At the DFT (PBE) level, Tm2Mn2In [#127] shows a formation enthalpy of -0.06 eV/atom. At the DFT (PBE) level, Ca5MnAl4Ge5 [#156] shows an average volume per atom of 22.9 Å³/atom. According to DFT (r2SCAN), Ti2S3O [#38] (+1.6% uniaxial strain along [010]) (remark: doubtful: it includes the strain energy of another functional's geometry) has an elastic strain energy of -0.259 meV per atom. At the DFT (PBEsol) level, beta-tin nitride (+3% biaxial strain in the (0001) plane, other dimensions held) shows a mean NN distance of 2.063 Å, a shortest center-to-vertex distance in the Sn coordination polyhedron of 2.062 Å and a d_max from Sn to its first coordination shell of 2.091 Å. According to DFT (PBEsol), Ni2GaSb [#31] (+3.6% biaxial strain in the (001) plane) has an average volume per atom of 14.7 Å³/atom. According to DFT (PBE), Cd2TiGeO6 [#146] (-2% biaxial strain in the (0001) plane) has a (0001) out-of-plane strain of 1.855 %. According to DFT (PBEsol), Hg2SnS3 [#164] has a K0 of 75 GPa. At the DFT (PBEsol) level, Sc3GaN4 [C2/m] shows an average volume per atom of 10.8 Å³/atom. At the PET-MAD-S 1.6 (machine-learned potential) level, ordered KCl0.75Br0.25 [#166] (+2% biaxial strain in the (0001) plane) shows an average volume per atom of 32.9 Å³/atom. At the DFT (r2SCAN) level, Al2NP [#46] (remark: doubtful) shows a VRH shear modulus G of 69.84 GPa, a VRH Young's modulus of 175.8 GPa, a Hill-averaged Poisson ratio of 0.259, a Vickers hardness predicted by an empirical model of 10.54 GPa, a longitudinal acoustic velocity (polycrystalline average) of 8.848 km/s and a transverse sound velocity vt of the polycrystalline aggregate of 5.047 km/s. According to PET-MAD-S 1.6 (machine-learned potential), ordered PdSi0.5Ge0.5 [#4] (-3% uniaxial strain along [010]) has an elastic strain energy of 5.603 meV per atom and an axial stress under uniaxial loading (tensile positive) of -4.111 GPa. At the DFT (LDA) level, ordered Sn0.25Ge0.75 [#63] shows a lowest ω_opt(Γ) (< 0 if imaginary) of 42.80 cm-1. At the PBE+U level, GdFe2BC [#63] shows a maximum site-projected spin moment of 6.890 μB. According to DFT (PBEsol), LiCu2F5 [Cmcm] (+1.2% uniaxial strain along [001]) has an average volume per atom of 12.1 Å³/atom. At the DFT (PBEsol) level, Hf2Zr2C3N [#160] shows a near-Fermi-level density of states (DOS, window half-width ≈ 0.2 eV) of 0.161 states/eV per atom. According to DFT (LDA), In2CO [#227] (remark: doubtful: it includes the strain energy of another functional's geometry) has an energy relative to the R-3m ordering of 14.56 meV per atom.